Calculated properties

formula, space group, system, functional, remark, result
orthorhombic Au6La5Ca, No. 71, -, GGA-PBEsol, without LO-TO splitting, top zone-centre optical mode 161 cm⁻¹
Hf6Ir5Rh, P-1, "neutral Hf interstitial, 24-atom cell, from the pure elements", GGA-PBEsol, -, ΔEf 5.3 eV
orthorhombic Ti2MgO4, No. 63, -, PBEsol+DMFT, -, largest paramagnetic-state d-shell local moment at long times 0.197 Bohr magnetons; maximum equal-time d-shell moment 1.341 Bohr magnetons; quasiparticle mass enhancement 1.428
monoclinic LiPtCaSr, No. 8, -, GGA-PBEsol, -, atomic volume 29 Å^3/atom
Y4RuPt3, P4/mmm, "La substituting for Y (14-fold site), 1 in 16", r²SCAN+SOC, doubtful: it includes the strain energy of another functional's geometry, substitutional energy 0.5 eV
Nb3Rh, Pm-3n, "Sb substituting for Rh, 1 in 8", r²SCAN, -, electronic density of states near the Fermi level (within about 0.4 eV) 0.834 states/eV per atom
monoclinic Mo2TaS6, No. 8, "nanosheet, layer count 2", HISS, -, electronic density of states near the Fermi level (within about 0.2 eV) 0.194 states/eV per atom
monoclinic Zn5Pd6Fe (100), No. 12, 6.5 Å thick film, GGA-PBEsol, -, work function 4.8 eV
orthorhombic GaInAsSb, No. 24, "As-site Ge, 12.5% Ge doping", HSE, -, calculated maximum bandgap in the neighbourhood of the Fermi energy 0.281 eV; calculated electronic gap between occupied and empty levels 0.000 eV
tetragonal TlPt5As, No. 123, "neutral Pt on the As site, 28-atom cell, chemical potentials of the pure elements", r²SCAN, -, ΔEf 2.3 eV
tin sesquioxide, -, nanosheet, WC, -, calculated maximum bandgap in the neighbourhood of the Fermi energy 2.002 eV; calculated electronic gap between occupied and empty levels 2.002 eV
hexagonal ZnCsAs, No. 187, "neutral Cs vacancy defect, 36-atom cell, chemical potentials of the pure elements", r²SCAN, doubtful, ΔEf 1.7 eV
Rh2In2Sn, P-3m1, "(10-10) surface, 7.7 Å film", r²SCAN+SOC, -, electronic density of states near the Fermi level (within about 0.2 eV) 0.512 states/eV per atom
monoclinic PbCO2Cl (110), No. 12, 16.6 Å thick film, DFT-LDA, -, calculated smallest direct gap 3.133 eV
In2Si2Te5S, -, nanosheet, vdW-DF3-opt2, doubtful, E_vac − E_CBM 4.7 eV
monoclinic AlInPSb (010), No. 9, 12.7 Å thick film, GW (G0W0@r²SCAN), -, calculated smallest direct gap 2.205 eV
Ca2MgCu3Sn4, C222, "Li substituting for Ca, 1 in 6", optPBE-vdW, -, electronic density of states near the Fermi level (within about 0.4 eV) 0.384 states/eV per atom
monoclinic ZrSrGeO5, No. 15, "neutral Li interstitial, 32-atom cell, chemical potentials of the pure elements", r²SCAN+D3(BJ), doubtful: it includes the strain energy of another functional's geometry, ΔEf 0.8 eV
pseudolyonsite (copper(II) orthovanadate), -, "vanadium-site Ru, site fraction 1/4", GGA-PBEsol, not the ground state; doubtful, substitutional energy 5.2 eV
trigonal Al4GaFe7 (10-10), No. 164, 10.5 Å thick film, mBEEF, -, net spin moment 1.4 μ_B/atom
tetragonal RhTi2 (001), No. 139, 4.8 Å thick film, HSE, doubtful: it includes the strain energy of another functional's geometry, surface energy 3.0 J/m²
monoclinic In5Ir2, No. 15, -, HSE, -, calculated VBM–CBM gap 0.0 eV
tetragonal ZnAg2Cl4, No. 82, "neutral Cl vacancy defect, 35-atom cell, chemical potentials of the pure elements", SOGGA11, doubtful: it includes the strain energy of another functional's geometry, ΔEf 2.0 eV
tetragonal Mo3Ta3C4 (110), No. 99, 8.8 Å thick film, SG4, -, calculated VBM–CBM gap 0.0 eV